formula & space group & theory & remark & result \\
\hline
Y$_{3}$ZrO$_{6}$(0001) surface & R$\bar{3}$ & r2SCAN+rVV10 & may be polar & surface energy 1.27 J/m2 \\
GaAl2Te3 & C2/m & DD-r2SCANH with spin-orbit coupling & - & excess of the least direct gap over the band gap by DD-r2SCANH 0.13 eV \\
TlSnSe$_{3}$ & P$\bar{1}$ & Boltzmann equation in r2SCAN+rVV10 & - & mean width of the phonons, as a share of their frequency, at 300 K by the Boltzmann equation in r2SCAN 27.90 % \\
Mg2FeIr5B2 & P4/mbm & DFT-r2SCAN & - & density 14.07 g/cm³; energy above competing phases -52 meV/atom; cohesive energy 6.10 eV/atom; states at Fermi level 0.27 per eV per atom \\
Cs$_{2}$CdTe$_{2}$ & Ibam & DFT-HSE06 & - & calculated least direct gap 2.75 eV; calculated band gap with spin-orbit coupling 2.49 eV; density 4.51 g/cm³; energy above competing phases -46 meV/atom \\
Ba$_{2}$Ga & I4/mmm & vdW-DF3-opt2 & - & density 4.65 g/cm³; energy above competing phases 0 meV/atom; states at Fermi level 0.67 per eV per atom \\
Sr$_{3}$Y$_{2}$Ge$_{3}$O$_{12}$ garnet & - & r2SCAN with independent particles and HSE06's gap, where absorption reaches 1 per μm & - & photon energy at which absorption reaches 1 per μm 5.26 eV \\
ZrS$_{3}$ & P2$_{1}$/m & r2SCAN+D4 & - & magnetic moment 0.00 μB/atom \\